Computed values

- Al6Co2Pt2RhRu [I4mm]: LAK net spin moment 0.1 μ_B/atom